{"formula": "Al2Ca3Ge4", "sg": "C2/m, no. 12", "xc": "DFT-r2SCAN", "second-order elastic constant C44 [GPa]": 31.9, "second-order elastic constant C55 [GPa]": 43.0, "second-order elastic constant C66 [GPa]": 43.3, "second-order elastic constant C15 [GPa]": 1.4, "second-order elastic constant C25 [GPa]": -7.3, "second-order elastic constant C35 [GPa]": -1.2}